Calculated properties

B2GP-PLYP-D3(BJ)//ωB97X-D3(BJ) gives the gas-phase dissociative ionization e⁻ + La(NH2)(OEt)2 → La(OEt)2⁺ + NH2 + 2 e⁻ (remark: not checked against measurements) an E$_{th}$ (thermochemical, 0 K) of 8.55 eV. HSE06 hybrid DFT gives B on Al's site next to Hf on Al's site in wurtzite AlN [P63mc] (in its lowest form at each charge) (remark: not checked against measurements) a change in defect formation energy at -1.5% volumetric strain under hydrostatic deformation, charge state 0 of -33 meV, a change in defect formation energy at +1.5% volumetric strain under hydrostatic deformation, charge state 0 of 31 meV, an E$_{form}$(ε$_{biax}$ = -2%) − E$_{form}$(ε$_{biax}$ = 0), (001) plane, q = 0 of 96 meV, an E$_{form}$(ε$_{biax}$ = +2%) − E$_{form}$(ε$_{biax}$ = 0), (001) plane, q = 0 of -124 meV, a strain-induced shift in formation energy for the lowest-energy defect orientation, uniaxial stress along [100], -1% strain, q = 0 of -5 meV and a strain-induced shift in formation energy for the lowest-energy defect orientation, uniaxial stress along [100], +1% strain, q = 0 of -48 meV. DD-PBE0 on HSE06 geometries gives a Hf-for-Si substitution next to a Sn-for-Si substitution in alpha-quartz SiO$_2$ [P3$_2$21] (charge +1, spin 1/2, about C1 symmetry, nucleus: Si with 4 O at 1.60 to 1.62 Å, 4.67 Å from the atom with the most spin) a net unpaired spin inside the atomic Voronoi polyhedron of 0.000 electrons. DD-PBE0 on HSE06 geometries gives an Al substitutional next to a Se substitutional in Si (charge 0, spin 1/2, about C3v symmetry, nucleus: Si with 4 Si at 2.36 Å, 3.86 Å from the atom with the most spin, mean of 3 alike) (remark: probably depends on the cell's size; the isotropic part lacks core polarization) an isotropic ²⁹Si hyperfine parameter A$_{iso}$ of -10.7 MHz and a ²⁹Si anisotropic hyperfine parameter b (with A∥ = a + 2b) of -0.64 MHz. ωB97M-V/C-PCM//B3LYP-D4 gives the aqueous cleavage of the Si-Ge bond of SiHF2-GeH3 (a cluster model of SiGe) by HF2⁻ (3 further explicit waters, etchant at 1 mol/L, associative path) (remark: this method missed its lab check) a first transition-state free energy referenced to the reactants at infinite separation (silicon–fluorine bond formation, 25 °C) of 22.3 kJ mol⁻¹. HSE06 on r²SCAN geometries gives a Zn atom (with a share of the trapped electrons; neighbours O at 1.92, 2.03 and 2.11 Å; nearest metal In at 2.56 Å; 1.76 Å from the defect) at an O vacancy with one H 3.7 Å away (charge -1; as H on metal; the missing O was bonded to 2 In and 2 Zn; the metals nearest to the vacant site are Zn at 1.8 Å, In at 2.0 Å, Zn at 2.3 Å, In at 2.7 Å and In at 3.4 Å) in amorphous In-Ga-Zn oxide (In:Ga:Zn = 5:1:6) (remark: such values missed their lab check; a learned potential made the glass; it may ionize in a larger cell; metals trap two of the electrons, and in HSE06 such forms are almost never as stable as charge +1) a ⁶⁷Zn NQCC (C_Q) of -19.7 MHz and a quadrupolar asymmetry parameter η$_Q$ of 0.69. PW6B95-D3(BJ) on a saddle from the learned potential OrbMol-v2 predicts that the gas-phase protolysis Co(EtCp)2 + HCl → Co(EtCp)Cl + EtCpH (EtCpH: 1-ethylcyclopentadiene) (remark: not checked against measurements; DFT didn't confirm this saddle) has a transition-state electronic energy relative to the separated reactants (doublet path, step 1 of 2) of 58.7 kJ/mol. r2SCAN meta-GGA gives InGaZnO4 (R3m) with I on 6.25% of the O sites (3.1×10²¹ cm⁻³) (crystal with Ga and Zn in separate layers, periodic array of neutral dopants, site beside 1 Ga and 3 Zn, at the undoped r2SCAN lattice, no spin-orbit coupling) (remark: not checked against measurements; the structure may be peculiar to so small a cell; its carriers are neither clearly free nor bound; the conduction band edge is ill-defined) a doping-induced energy shift of the bottom level of the split CB edge manifold of -0.226 eV, a spectral weight of the lowest level of the split conduction band edge of 80 %, an energy shift on doping of the second-lowest component of the split conduction band minimum of 2.234 eV and a spectral weight of the second-lowest sublevel of the split CBM of 9 %. HISS + one-dimensional multiphonon theory with HSE06 coupling gives the C self-interstitial next to interstitial O in 4H-SiC [P6$_3$mc] (total magnetic moment 0 μB for q = 0 and 1 μB for q = -1, metastable configuration at q = 0) (remark: such values missed their lab check badly, and real capture can be far faster) a direct multiphonon electron capture cross-section at 300 K, charge state 0 of 1.4e-18 cm². r²SCAN+rVV10 gives (0001)-oriented GaN with OH (θ = 0.75) and H$_2$O (θ = 0.25) preadsorbed on separate top Ga atoms, plus HF adsorbed at an areal density of 5.7 × 10¹⁴ cm⁻² (surface unit cell of 1.05 nm²) (remark: a rebuilt layer, which a real surface needn't reach; from a provisional projection; the polar slab has an unscreened field; the starting surface has a lower form) a mean ICOBI per F–Ga bond, added F with 1 Ga neighbors of 0.55. r2SCAN meta-GGA predicts that Bi at an Ti site in a-Ti$_{38}$B$_{25}$N$_{37}$ (site-averaged) (remark: not checked against measurements; a learned potential made the glass; other atoms move most in some hops; some hops end in hardly any well; sites were chosen for an easy hop of the host's atom) has a vacancy exchange barrier with a neighboring Ti vacancy of 0.49 eV. RPBE predicts that silicon at the Σ9 (114)[1$\bar{1}$0] symmetric tilt grain boundary in fcc copper (1 solute atom per 1.08 nm²) (remark: only its sign in r2SCAN was checked against measurements) has a change in Griffith work of interfacial separation per solute atom (Rice-Wang, negative if embrittling), solute at the energetically preferred site on either fracture surface of -0.10 eV. DFT (PBEsol) predicts that substitutional Cu at the Ni site of the Si-terminated NiSi$_2$(111)/Ti-terminated TiN(111) coincident-site heterointerface (0.88 nm² of interface per solute atom, surface cell ratio 7:12, relative rotation 10.9°, residual TiN strain -2.8% / -2.8%) (remark: the same calculation in r2SCAN missed its lab check; an idealized interface, with no sites tried inside the TiN; the conductor would break within itself first) has a solute-induced change in the work of separation per solute atom in the Rice-Wang model, solute on the NiSi$_2$ side after fracture (negative = embrittling) of 0.26 eV. PBEsol ΔSCF on HSE06 geometries gives an In atom (bonded to 6 O at 2.07 to 2.43 Å; bonded to the added O; 5.6 Å into the amorphous InGa3Zn2O8 from the other interface) at interstitial O (charge 0; 6.4 Å into the amorphous InGa3Zn2O8 from the interface) in a stack of amorphous Al2O3 on amorphous InGa3Zn2O8 (remark: atoms' shifts narrowly missed their lab check; one small model of the interface; includes a wider rearrangement of the stack; atoms move off their sites) an In 3d core-level shift with respect to the mean binding energy in the interior of a-InGa$_3$Zn$_2$O$_8$ without the defect of 0.20 eV, an initial-state In 3d CLS vs. the mean line of the defect-free a-InGa$_3$Zn$_2$O$_8$ interior of 0.18 eV and an In 3d CLS, screening part (ref. mean line inside defect-free a-InGa$_3$Zn$_2$O$_8$) of 0.02 eV. LAK on r²SCAN geometries gives an O atom (bonded to 4 In; 3.30 Å from the defect) at an O vacancy holding one H (charge +1; as H on metal; the missing O was bonded to 4 In; nearest metals In at 2.0 Å, In at 2.4 Å, In at 2.5 Å, In at 2.6 Å and In at 3.4 Å) in In$_2$O$_3$ (amorphous) (remark: such values missed their lab check; a learned potential made the glass) a ¹⁷O QCC (C_Q) of -1.42 MHz. transition-state theory with Eckart tunneling on ωB97M-V//ωB97X-D3(BJ) gives the gas-phase reaction BBr$_3$ + CH$_3$CH(CH$_3$)OH → BBr$_2$OCH(CH$_3$)$_2$ + HBr (remark: this method missed its lab check on rates) a log10(k$_∞$/cm³ molecule⁻¹ s⁻¹) at 100 °C of -15.4, a log10(k$_∞$/cm³ molecule⁻¹ s⁻¹) at 200 °C of -15.3, a log10(k$_∞$/cm³ molecule⁻¹ s⁻¹) at 300 °C of -15.3 and a log10(k$_∞$/cm³ molecule⁻¹ s⁻¹) at 400 °C of -15.3.